First-principles data

Within r²SCAN, BiRuFe2O6 in R3 (at 2.5 GPa) (remark: not the ground state) is found to have a density of states within about 0.2 eV of the Fermi energy of 0.507 states/eV per atom, a spin polarization ratio near the Fermi energy of -76.16 % and a largest single-site spin moment (m_max) of 3.810 μB.
MoRuSe2Te2 in P2/m was studied in LDA, where its density of states within about 0.2 eV of the Fermi energy equals 0.473 states/eV per atom.
Within r²SCAN, Cu3CTe in Amm2 (constrained to the Cu3CSe lattice) is found to have a density of states within about 0.2 eV of the Fermi energy of 0.454 states/eV per atom.
FeAs in F-43m was studied in GGA-PBEsol, where its density of states within about 0.2 eV of the Fermi energy equals 0.794 states/eV per atom and its mean magnitude of the group velocity on the Fermi surface equals 3.576 10⁵ m/s.